According to hybrid DFT (HSE06), LaPd2F11 (I4/mcm) has a calculated min. direct gap of 3.52 eV and a calculated energy gap including spin-orbit interaction of 3.49 eV.
At the hybrid DFT (HSE06) level, LiCeTiO4 (P4/nmm) shows a calculated min. direct gap of 1.57 eV.
According to hybrid DFT (HSE06), CuIn2PS2 (I-4m2) has a calculated min. direct gap of 0.98 eV, a calculated energy gap including spin-orbit interaction of 0.97 eV and a calculated spin-orbit-corrected direct band-gap energy of 0.97 eV.
According to hybrid DFT (HSE06), Mn(NO3)2 (Pa-3) has a calculated min. direct gap of 4.43 eV.